DFT results

| Compound | Space group | System | Functional | Remark | Result |
|---|---|---|---|---|---|
| cesium lead indium chloride CsPbInCl$_6$ | #149 | - | PBEsol | - | V/N 35.8 Å^3/atom |
| ordered Ge$_{0.375}$Sn$_{0.125}$Si$_{0.5}$ | #8 | - | SevenNet-l3i5 (machine-learned potential) | - | ΔH$_f$ 0.04 eV/atom |
| Sc-Ir-Ga compound ScIrGa | #62 | (001)-oriented surface, 3.7 Å thick film | r²SCAN | - | mean nearest-neighbour (NN) spacing 2.549 Å; distance between the top and bottom atomic planes of the slab 3.737 Å; shortest interatomic distance 2.453 Å |
| ordered YGa$_{1.5}$Al$_{1.5}$ | #47 | neutral Y vacancy (V$_{Y}$), 32-atom host supercell, chemical potentials taken from the elemental phases | PET-OMAD-S (machine-learned potential) | - | defect formation energy 2.77 eV |
| Ti-Ru-Ni-Bi compound Ti$_2$RuNiBi$_2$ | #122 | - | MACE-MPA-0 (machine-learned potential) | - | ΔH$_f$ -0.25 eV/atom |
| CaITeTl | #160 | two-dimensional structure, 1 ML | HISS | doubtful | EA 3.52 eV |
| Ca-Pd-Au-Ga compound CaPdAuGa$_2$ | #129 | (100)-oriented surface, 4.2 Å thick film | PET-OMat-S (machine-learned potential) | - | surface energy σ 0.72 J m⁻² |
| AlGe$_2$Ni$_2$Si | #1 | - | SevenNet-l3i5 (machine-learned potential) | - | compression modulus 132 GPa |